* ScFeIrRh in No. 216: BEEF-vdW average DOS within approximately ±0.2 eV of the Fermi level 0.687 states/eV per atom, ⟨v_F⟩ 2.654 10⁵ m/s, spin polarisation of the electronic states near the Fermi level -61.13 %, max. atomic spin moment m_s 3.188 Bohr magnetons
* SrCa2Zn2 in I4/mmm: DFT (r2SCAN) average DOS within approximately ±0.2 eV of the Fermi level 0.905 states/eV per atom
* Ca₂Pd₆Sn in No. 164, (0001) surface plane, d_slab = 17.9 Å: DFT (r2SCAN) average DOS within approximately ±0.2 eV of the Fermi level 0.300 states/eV per atom
* YHfNi₂Al₄ in No. 38: HISS average DOS within approximately ±0.2 eV of the Fermi level 0.198 states/eV per atom
* Rh₅CuAl₄ in No. 123, (110) surface plane, d_slab = 8.4 Å: HISS average DOS within approximately ±0.2 eV of the Fermi level 0.265 states/eV per atom
* YGa₄ in No. 74, (100) surface plane, d_slab = 8.8 Å: rMS-RPBEl (remark: doubtful) average DOS within approximately ±0.2 eV of the Fermi level 0.397 states/eV per atom
* Sc₂ZrPd₃ in No. 123, (110) surface plane, d_slab = 9.1 Å: EV93 average DOS within approximately ±0.2 eV of the Fermi level 0.869 states/eV per atom
* YNiIn₂ in No. 63, (001) surface plane, d_slab = 7.3 Å: DFT-PBEsol average DOS within approximately ±0.2 eV of the Fermi level 0.883 states/eV per atom
* La₆Co₂Pd in No. 162, (11-20) surface plane, d_slab = 7.0 Å: hybrid DFT (HSE06) average DOS within approximately ±0.2 eV of the Fermi level 0.766 states/eV per atom
* Hf₄RhCu in No. 123, (101) surface plane, d_slab = 12.2 Å: DFT (r2SCAN) average DOS within approximately ±0.2 eV of the Fermi level 0.730 states/eV per atom
* ScAu₂Zn in No. 225: optPBE-vdW average DOS within approximately ±0.2 eV of the Fermi level 0.513 states/eV per atom, ⟨v_F⟩ 7.047 10⁵ m/s
* TiMo₂Al₂ in No. 127, (100) surface plane, d_slab = 10.1 Å: rev-vdW-DF2 average DOS within approximately ±0.2 eV of the Fermi level 0.738 states/eV per atom
* TaCoNi₂ in No. 119, (100) surface plane, d_slab = 9.1 Å: DFT (r2SCAN) average DOS within approximately ±0.2 eV of the Fermi level 0.974 states/eV per atom
* PtNi2Ga in I-4m2: DFT-PBEsol average DOS within approximately ±0.2 eV of the Fermi level 1.274 states/eV per atom, ⟨v_F⟩ 2.138 10⁵ m/s, G_Hill 67.77 GPa, isotropic Young's modulus in the Voigt–Reuss–Hill (VRH) scheme 184.4 GPa, second-order elastic constant C11 276.7 GPa, second-order elastic constant C12 182.4 GPa
* La2ScTe2S2 in I4/mmm, (100) surface, 4.8 Å film: r2SCAN+D3(BJ)-ATM average DOS within approximately ±0.2 eV of the Fermi level 0.783 states/eV per atom
* Ir5InGa4 in P4/mmm: BEEF-vdW average DOS within approximately ±0.2 eV of the Fermi level 0.278 states/eV per atom